Calculated properties

Compound & Space group & Case & Method & Remark & Highest phonon wavenumber at q = 0 (without LO–TO splitting) [1/cm] \\
\hline
NbO & Pm-3m & - & DFT (LDA) & without LO-TO splitting & 530 \\
D022 VAl3 & I4/mmm & -2.4% uniaxial strain along [110], other dimensions held & DFT-PBEsol & without LO-TO splitting & 435 \\
calcite-type ScBO3 & R-3c & at 4.5 GPa & DFT-PBEsol & without LO-TO splitting & 1236 \\
MoTi$_2$N$_3$ & I4/mmm, #139 & - & DFT-PBEsol & without LO-TO splitting & 610 \\